At the r²SCAN+rVV10//rev-vdW-DF2 level, c-C(CH2C)CHCHCHCH/Ir(100) (remark: the same calculation in rev-vdW-DF2 missed its lab check) shows a ΔE_f [CH4(g)/H2(g) reference] of 5.28 eV.

At the DD-PBE0 level, O interstitial in amorphous In-Ga-Zn-O (In:Ga:Zn = 1:4:1) (site stable as a peroxide at charge 0, O coordinated by Ga (1.94 Å) and In (2.22 Å), its partner O by Ga (1.93 Å) and Ga (2.27 Å), with E_F at the CBM and the chemical potential taken from ½O2) (remark: a learned potential made the glass; not checked against measurements, and a related check on crystals missed; a single hole may be bound too weakly; one site in one model; a lower form of another sort isn't counted) shows a ΔE_f (charge -1) of -0.64 eV.

At the r²SCAN+rVV10//rev-vdW-DF2 level, AlH2 on Al-terminated D0₂₃-ZrAl3(110) (remark: the same calculation in rev-vdW-DF2 missed its lab check) shows a ΔE_form with Al(s) and H2(g) as reference states of -0.38 eV.

At the rev-vdW-DF2 level, RhCl(CO) adsorbed on the Rh(100) surface (remark: this method missed its lab check) shows a formation energy (reference states: Rh(s), CH4(g), H2O(g), HCl(g), H2(g)) of 0.04 eV.